Simulation summary

| compound | system | functional | remark | result |
|---|---|---|---|---|
| low-density amorphous structure of InGaZnO4 at 5.24 grams per cubic centimetre | O atom (bonded to 2 In and 1 Ga; 3.99 Å from the defect) at an O vacancy holding two H (charge 0; as two H on metals; the missing O was bonded to 2 In and 2 Zn; nearest metals Zn at 2.1 Å, In at 2.2 Å, Zn at 2.6 Å, In at 3.2 Å and Ga at 3.4 Å) | LAK on r2SCAN geometries | such values missed their lab check; a learned potential made the glass; includes a lasting rearrangement of the glass | NQCC C_Q for ¹⁷O 4.62 MHz |
| a-SiO2 surface with OH coverage of 4.1 nm⁻² | etch step (*O)2SiF2 + H2(g) → (*O)SiHF2 + *OH (H2 breaking the Si-O back bond; once the site has reacted with 1 HF), site: Si, initial bonds: F 1.57 Å, F 1.58 Å, O 1.60 Å, O 1.61 Å, bond broken: 1.61 Å, cell area: 1.45 nm² | r2SCAN+rVV10 | this method missed its lab check on barriers; one patch of a glass that a learned potential made; one site of one small amorphous model; the surface is metastable, as it has a lower form | E(TS) − E(adsorbed reactants) 2.33 eV; TS energy relative to isolated reactants 2.30 eV; reverse activation energy 1.50 eV |